First-principles data

Crystal, Space group, Method, Result
La₂Pd₄AgSb₃, "P-4m2, tetragonal", r2SCAN meta-GGA, average QTAIM charge of La 1.63 e; average QTAIM charge of Pd -0.67 e; average QTAIM charge of Ag -0.13 e; average QTAIM charge of Sb -0.15 e
IrPt₃Ge₄, "Pm, monoclinic", r2SCAN meta-GGA, average QTAIM charge of Ir -0.63 e; average QTAIM charge of Pt -0.63 e; average QTAIM charge of Ge 0.63 e
La2Pd3Ge, Fmmm, r2SCAN meta-GGA, average QTAIM charge of La 1.60 e; average QTAIM charge of Pd -0.90 e; average QTAIM charge of Ge -0.50 e
SrAg₉Sn₂, "R-3m, rhombohedral", r2SCAN meta-GGA, average QTAIM charge of Sr 1.44 e; average QTAIM charge of Ag -0.18 e; average QTAIM charge of Sn 0.10 e
Y₂Fe₅Ni₃B₂, "P6mm, hexagonal", r2SCAN meta-GGA, average QTAIM charge of Y 1.66 e; average QTAIM charge of Fe -0.15 e; average QTAIM charge of Ni -0.43 e; average QTAIM charge of B -0.66 e
C₄H₉N₇, "P2₁/m, monoclinic", r2SCAN+rVV10, average QTAIM charge of C 0.29 e; average QTAIM charge of H 0.26 e; average QTAIM charge of N -0.50 e
Y₅BSe₄, "I4/m, tetragonal", r2SCAN meta-GGA, average QTAIM charge of Y 1.73 e; average QTAIM charge of B -2.47 e; average QTAIM charge of Se -1.54 e
Ca₃MgIn₃, "C2/m, monoclinic", r2SCAN meta-GGA, average QTAIM charge of Ca 1.35 e; average QTAIM charge of Mg 1.22 e; average QTAIM charge of In -1.76 e